Computed values

When the F–H complex (F_i–H_i) in α-quartz silica [P3_221] (charge 0, atom: F with 1 Si at 1.62 Å, part of the defect) is calculated with HSE06 ΔSCF on r²SCAN geometries (remark: such values missed their lab check, which had only other elements), the F 1s core-level binding energy shift relative to substitutional F on the O site in charge state +1 is -4.78 eV.
We ran r²SCAN with HSE06 band edges on P at the Hf position (PHf) in monoclinic hafnium oxide [P2_1/c] (atoms exchanged with reservoirs of the pure elements) (remark: not checked against measurements) and found that its defect formation energy with E_F halfway between the VBM and CBM is 7.04 eV and its stable charge state q at midgap E_F is 1 e.
We ran DFT-PBEsol on zinc and vanadium co-doped zinc blende AlN, 16.7 at.% Zn and 8.33 at.% V on the cation sublattice (0 GPa, Al36Zn8V4N48 quasirandom supercell, single configuration) (remark: not checked against measurements; a structure has almost no gap, so the k-mesh may be too coarse) and found that its relative energy (wurtzite phase = 0) is 70.3 meV per formula unit.
We ran hybrid DFT (HSE06) on Si-site C complexed with H in the vicinity of the interface between SiO2 and basal-plane 4H-SiC (interface 1 (SiO2 on the silicon face, (0001), of 4H-SiC), 0.8 Å into the 4H-SiC) (remark: one site in one model; the passivant doesn't stay bonded at the defect; its depth differs with its charge) and found that its net magnetic moment (spin only) in charge state +3 is 0.00 μ_B.